Computed values

When vacancy-mediated Na diffusion in VN (P-6m2) (V-site substitutional–vacancy pair, vacancy also on the V site) is calculated with r²SCAN (remark: a structure wasn't relaxed in its final electronic state), the QTAIM (Bader) net atomic charge of Na at the saddle point is 0.80 e, the m_Na at the TS is 0.03 μ_B, the V_rel (saddle point) is 5.0 Å^3, the d_min(Na-N) at the TS is 2.13 Å and the d_min(Na-V) at the TS is 2.61 Å.